[PBEsol on rescaled r2SCAN geometries] Pd2Si (P-62m), free-standing 0.65 nm thick (11-20) film, 10 atomic layers, unlike faces with the top one Pd-terminated and cut 0.44 Å above the next Pd layer (remark: this method missed its lab check on elements' work functions): WF (avg. of top and bottom faces) = 4.66 eV
[rev-vdW-DF2] layer of CH3C adsorbed on the nickel/silicon-terminated (010) face of NiSi (indexed with b < a < c), in-plane cell area 1.16 nm²: φ (coverage 0.9 nm⁻²) = 4.79 eV, average Bader charge per adsorbate at a coverage of 0.9 nm⁻² = -1.45 e, φ (coverage 1.7 nm⁻²) = 4.58 eV, average Bader charge per adsorbate at a coverage of 1.7 nm⁻² = -1.45 e, φ (coverage 3.5 nm⁻²) = 4.19 eV, average Bader charge per adsorbate at a coverage of 3.5 nm⁻² = -1.44 e
[rev-vdW-DF2] an adlayer of CN on Ni(111), 0.85 nm² cell: φ (coverage 1.2 nm⁻²) = 5.45 eV, average Bader charge per adsorbate at a coverage of 1.2 nm⁻² = -0.82 e, φ (coverage 2.4 nm⁻²) = 5.58 eV, average Bader charge per adsorbate at a coverage of 2.4 nm⁻² = -0.81 e, φ (coverage 3.5 nm⁻²) = 5.71 eV, average Bader charge per adsorbate at a coverage of 3.5 nm⁻² = -0.79 e
[rev-vdW-DF2] adlayer of WCp on W(110), in-plane cell area 1.78 nm²: φ (coverage 0.6 nm⁻²) = 4.67 eV, average Bader charge per adsorbate at a coverage of 0.6 nm⁻² = 0.08 e, φ (coverage 1.7 nm⁻²) = 3.81 eV, average Bader charge per adsorbate at a coverage of 1.7 nm⁻² = -0.28 e, φ (coverage 2.2 nm⁻²) = 3.73 eV, average Bader charge per adsorbate at a coverage of 2.2 nm⁻² = -0.27 e
[DFT (r2SCAN)] RuAl (Pm-3m), free-standing 1.56 nm diameter [111] nanowire, 74 atoms per repeat, as Al37Ru37 (remark: this method missed its lab check on elements' work functions; magnetic here, unlike the bulk, perhaps spuriously): Φ = 4.67 eV
[rev-vdW-DF2] adlayer of atomic N on Ru/Si-terminated CsCl-type RuSi(110), in-plane cell area 0.97 nm² (remark: the surface itself rearranges): φ (coverage 6.2 nm⁻²) = 5.84 eV, average Bader charge per adsorbate at a coverage of 6.2 nm⁻² = -1.71 e, φ (coverage 8.2 nm⁻²) = 5.86 eV, average Bader charge per adsorbate at a coverage of 8.2 nm⁻² = -1.63 e, φ (coverage 12.3 nm⁻²) = 5.96 eV, average Bader charge per adsorbate at a coverage of 12.3 nm⁻² = -1.69 e
[r2SCAN+rVV10] bare Ru(0001), full inhibitor layer of (diethylamino)trimethylsilane (bound by SiMe3(NEt2) → SiC7H18N* + ½ H2), 1.57 nm² cell, 1.9 molecules per nm²: workfunction = 3.22 eV
[rev-vdW-DF2] adlayer of TiCp on Al-terminated γ-TiAl(110), in-plane cell area 1.83 nm² (remark: the program warned about an electronic state): φ (coverage 2.2 nm⁻²) = 3.94 eV, average Bader charge per adsorbate at a coverage of 2.2 nm⁻² = 0.40 e, φ (coverage 3.3 nm⁻²) = 3.81 eV, average Bader charge per adsorbate at a coverage of 3.3 nm⁻² = 0.32 e, φ (coverage 3.8 nm⁻²) = 3.78 eV, average Bader charge per adsorbate at a coverage of 3.8 nm⁻² = 0.31 e
[DFT (r2SCAN)] IrAl (Pm-3m, no. 221), freestanding 0.44-nm-diameter nanowire oriented along the [111] direction, wire stoichiometry Al3Ir3, 6 atoms in the 1D unit cell (remark: this method missed its lab check on elements' work functions; magnetic here, unlike the bulk, perhaps spuriously): Φ = 4.73 eV
[PBEsol on rescaled r2SCAN geometries] TiN (Fm-3m), free-standing 0.98 nm diameter [110] nanowire, 24 atoms per repeat, as Ti12N12 (remark: this method missed its lab check on elements' work functions): Φ = 4.14 eV
[rev-vdW-DF2] an adlayer of (CH3)3CN on Si-terminated Mo3Si(110), 1.35 nm² cell (remark: the surface itself rearranges; a forced packing, past saturation): φ (coverage 4.4 nm⁻²) = 3.26 eV, average Bader charge per adsorbate at a coverage of 4.4 nm⁻² = -1.12 e, φ (coverage 5.2 nm⁻²) = 3.25 eV, average Bader charge per adsorbate at a coverage of 5.2 nm⁻² = -1.06 e
[RPBE on rescaled r2SCAN geometries] CuAl2 (I4/mcm), free-standing 0.96 nm diameter [001] nanowire, 24 atoms per repeat, as Al16Cu8 (remark: this method missed its lab check on elements' work functions; partly reconstructed from the ideal cut): Φ = 4.22 eV
[rev-vdW-DF2] an adlayer of CH3O on Si-terminated NbSi2(10-12), 1.53 nm² cell (remark: the surface itself rearranges; may be far too high, as forms that rebuild the surface were set aside): φ (coverage 12.4 nm⁻²) = 2.50 eV, average Bader charge per adsorbate at a coverage of 12.4 nm⁻² = -0.82 e, φ (coverage 13.0 nm⁻²) = 2.42 eV, average Bader charge per adsorbate at a coverage of 13.0 nm⁻² = -0.82 e
[rev-vdW-DF2] adlayer of TaCp on N-terminated ε-TaN(10-11), in-plane cell area 1.96 nm²: φ (coverage 0.5 nm⁻²) = 3.96 eV, average Bader charge per adsorbate at a coverage of 0.5 nm⁻² = 0.75 e, φ (coverage 1.0 nm⁻²) = 3.76 eV, average Bader charge per adsorbate at a coverage of 1.0 nm⁻² = 0.72 e, φ (coverage 1.5 nm⁻²) = 3.71 eV, average Bader charge per adsorbate at a coverage of 1.5 nm⁻² = 0.70 e
[r2SCAN+rVV10] pseudomorphic Ta overlayer on V(100), θ = 1 ML (remark: the slab's magnetism may be an artefact): surface work function = 4.61 eV, shortest interfacial bond length to substrate V = 2.65 angstrom, average Bader charge of the first-layer atoms = -0.32 e, absolute Hirshfeld spin moment per atom of the top layer = 0.00 μ_B, εd − EF (top layer) = 0.84 eV
[rev-vdW-DF2] CN/δ-Ni2Si(100), Ni-terminated surface (lattice constants c > a > b), in-plane cell area 1.05 nm² (remark: the surface itself rearranges; at best metastable in rev-vdW-DF2; may be far too high, as forms that rebuild the surface were set aside): φ (coverage 11.5 nm⁻²) = 8.25 eV, average Bader charge per adsorbate at a coverage of 11.5 nm⁻² = -0.94 e
[r2SCAN+rVV10] clean (110) facet of Mo, inhibitor layer of butanoic acid (bound by nPrCOOH → C4H7O* + O* + ½ H2), A = 1.54 nm², θ = 0.7 molecules nm⁻² (remark: the first product reacted further): workfunction = 4.41 eV
[rev-vdW-DF2] NH2* on Si-terminated tetragonal WSi2(112), in-plane cell area 1.24 nm² (remark: the surface itself rearranges; may be far too high, as forms that rebuild the surface were set aside): φ (coverage 16.9 nm⁻²) = 2.26 eV, average Bader charge per adsorbate at a coverage of 16.9 nm⁻² = -0.76 e
[rev-vdW-DF2] an adlayer of NH3 on Co/Si-terminated CoSi2(110), 1.21 nm² cell (remark: at best metastable in rev-vdW-DF2; the program warned about an electronic state): φ (coverage 6.6 nm⁻²) = 2.44 eV, average Bader charge per adsorbate at a coverage of 6.6 nm⁻² = -0.08 e
[rev-vdW-DF2] adsorbed layer of N atoms on Al/Ni-terminated NiAl(110), in-plane cell area 0.94 nm² (remark: the surface itself rearranges; at best metastable in rev-vdW-DF2; may be far too high, as forms that rebuild the surface were set aside): φ (coverage 14.9 nm⁻²) = 4.82 eV, average Bader charge per adsorbate at a coverage of 14.9 nm⁻² = -1.80 e
[r2SCAN+rVV10] pseudomorphic Au overlayer on Ag(100), 2 ML film: surface work function = 5.21 eV, shortest interfacial bond length to substrate Ag = 2.88 angstrom, average Bader charge of the first-layer atoms = -0.08 e, absolute Hirshfeld spin moment per atom of the top layer = 0.00 μ_B, εd − EF (top layer) = -3.49 eV
[rev-vdW-DF2] CH2CHCH2(ads) on Ir(211), in-plane cell area 1.09 nm²: φ (coverage 3.7 nm⁻²) = 4.09 eV, average Bader charge per adsorbate at a coverage of 3.7 nm⁻² = -0.17 e, φ (coverage 4.6 nm⁻²) = 3.96 eV, average Bader charge per adsorbate at a coverage of 4.6 nm⁻² = -0.19 e, φ (coverage 5.5 nm⁻²) = 4.02 eV, average Bader charge per adsorbate at a coverage of 5.5 nm⁻² = -0.20 e
[r2SCAN on rescaled PBEsol geometries] Co (Fm-3m, no. 225), self-supporting film (orientation (100), thickness 1.73 nm), number of atomic layers N = 10 (remark: this method missed its lab check on elements' work functions): Φ = 4.34 eV
[DFT (r2SCAN)] Ta (Im-3m, no. 229), self-supporting film (orientation (100), thickness 1.16 nm), number of atomic layers N = 7 (remark: this method missed its lab check on elements' work functions): Φ = 3.81 eV
[rev-vdW-DF2] adlayer of iPr-dad on Al/Co-terminated CoAl(110), 1.6 nm² cell, iPr-dad: 1,4-diisopropyl-1,4-diazabutadiene: φ (coverage 0.6 nm⁻²) = 4.22 eV, average Bader charge per adsorbate at a coverage of 0.6 nm⁻² = -1.65 e, φ (coverage 1.3 nm⁻²) = 3.76 eV, average Bader charge per adsorbate at a coverage of 1.3 nm⁻² = -1.68 e, φ (coverage 1.9 nm⁻²) = 3.34 eV, average Bader charge per adsorbate at a coverage of 1.9 nm⁻² = -1.75 e
[r2SCAN+rVV10] bare Cu(111), full inhibitor layer of 1,3-diisopropylimidazol-2-ylidene (bound by IiPr → IiPr*), 1.48 nm² cell, 1.3 molecules per nm²: workfunction = 2.71 eV
[r2SCAN+rVV10] pseudomorphic Re overlayer on Ir(100), θ = 1 ML: surface work function = 5.40 eV, shortest interfacial bond length to substrate Ir = 2.64 angstrom, average Bader charge of the first-layer atoms = 0.26 e, absolute Hirshfeld spin moment per atom of the top layer = 0.00 μ_B, εd − EF (top layer) = -0.98 eV
[RPBE on rescaled r2SCAN geometries] Al (Fm-3m, no. 225), freestanding 1.98-nm-diameter nanowire oriented along the [110] direction, 55-atom repeat unit (remark: this method missed its lab check on elements' work functions): Φ = 4.04 eV
[rev-vdW-DF2] an adlayer of RhCp on Si-terminated MnP-type RhSi(011) (axes b < a < c), 1.58 nm² cell: φ (coverage 2.5 nm⁻²) = 3.91 eV, average Bader charge per adsorbate at a coverage of 2.5 nm⁻² = -0.32 e, φ (coverage 3.2 nm⁻²) = 3.82 eV, average Bader charge per adsorbate at a coverage of 3.2 nm⁻² = -0.34 e, φ (coverage 3.8 nm⁻²) = 3.83 eV, average Bader charge per adsorbate at a coverage of 3.8 nm⁻² = -0.37 e
[r2SCAN+rVV10] pseudomorphic Ru overlayer on Rh(110), 2 ML film (remark: the slab's magnetism may be an artefact): surface work function = 4.51 eV, shortest interfacial bond length to substrate Rh = 2.71 angstrom, average Bader charge of the first-layer atoms = 0.09 e, absolute Hirshfeld spin moment per atom of the top layer = 0.01 μ_B, εd − EF (top layer) = -1.53 eV
[r2SCAN+rVV10] pseudomorphic Rh on Fe(110), 3 monolayers: surface work function = 5.28 eV, shortest interfacial bond length to substrate Fe = 2.55 angstrom, average Bader charge of the first-layer atoms = -0.20 e, absolute Hirshfeld spin moment per atom of the top layer = 0.73 μ_B, εd − EF (top layer) = -2.18 eV
[rev-vdW-DF2] NH3 adsorbed on PtSi(011) with Si termination (axes b < a < c), in-plane cell area 1.58 nm²: φ (coverage 5.1 nm⁻²) = 2.07 eV, average Bader charge per adsorbate at a coverage of 5.1 nm⁻² = -0.16 e